We ran HSE06 ΔSCF on r²SCAN geometries on a vacant Ca site (Va_Ca) in CaF₂ in Fm-3m (charge -2, atom: Ca with 8 F at 2.25 to 2.40 Å, 3.8 Å from the defect) (remark: such values missed their lab check, which had only other elements) and found that its EB(Ca 2p) − EB(Ca 2p, perfect crystal) is -1.09 eV.